Simulation summary

[SCAN] hexagonal NbAuIn (P63/mmc, hexagonal): atomic volume = 18.4 A^3/atom